With DFT-HSE06, we obtain for a V_O complex with 2 N replacing 2 neighboring O, near the a-SiO2/a-InGaZnO4 interface (3.3 Å into the amorphous InGaZnO4 from interface 1) (remark: one site in one model; one charge is only metastable; the glass itself may hold the carrier; includes a wider rearrangement of the stack; this method missed its lab check) a (+3/+2) charge transition level above the a-InGaZnO4 VBM of 2.93 eV.